First-principles data

r2SCAN+rVV10 predicts that C₄H₂Cl₂O₃ in P1̄ has an enthalpy of formation of -0.56 eV/atom. r2SCAN gives BaAgMgF₆ in C2/m an enthalpy of formation of -3.08 eV/atom. r2SCAN gives Y₁₂Co₆Pd in Im3̄ an enthalpy of formation of -0.11 eV/atom. r2SCAN predicts that Hf₃Ga₂Al₄ in C2/m has an enthalpy of formation of -0.41 eV/atom.